Calculated properties

At the LDA level, the (010) surface plane of iron nickel silicide FeNiSi2 in Pmn21, No. 31 (10.6 Å thick) (remark: doubtful) shows a vacuum work function of 4.95 eV.
At the WC level, the (001) surface plane of tungsten molybdenum silicide W2MoSi6 in C222, No. 21 (19.8 Å thick) shows a vacuum work function of 4.22 eV.
At the r²SCAN level, the (11-20) surface plane of hafnium titanium tantalum nitride HfTiTaN3 in P3m1, No. 156 (4.6 Å thick) shows a vacuum work function of 3.65 eV.
At the PBE level, the (100) surface plane of lithium nickel phosphide LiNiP in P4/nmm, No. 129 (7.5 Å thick) shows a vacuum work function of 4.34 eV.
According to LDA, the (100) surface plane of titanium nickel silicide TiNiSi2 in Pmn21, No. 31 (9.5 Å thick) has a vacuum work function of 4.48 eV.
According to PBE, the (100) surface plane of Ni3Sn intermetallic in Pmmn, No. 59 (6.4 Å thick) has a vacuum work function of 4.73 eV.
According to PBEsol, a film with its surfaces parallel to the (001) planes of In (≈11 Å thick, In → Ag substitution at the outermost In sites) has a vacuum work function of 4.27 eV.
According to LDA, the (100) surface plane of Ir3Ni2 intermetallic in C2/m, No. 12 (3.8 Å thick) has a vacuum work function of 5.42 eV.